Calculated properties

We ran HSE on Sc2PdPtBiSb (I212121) and found that its calculated E$_{g}$ (direct) is 0.52 eV, its calculated band gap in the presence of spin-orbit coupling is 0.26 eV, its crystal density is 9.16 g/cm3 and its ΔE vs. competing phases is 8 meV atom⁻¹.